Calculated properties

Crystal; Symmetry; Case; Method; Average nearest-neighbor distance ⟨d_NN⟩ [angstrom]; Film thickness (nucleus to nucleus) [angstrom]; Minimum nearest-neighbour distance [angstrom]
orthorhombic Y₃Si (0 1 0) surface; Pnma; d_slab = 13.6 Å; DFT-r2SCAN; 2.921; 12.49; 2.862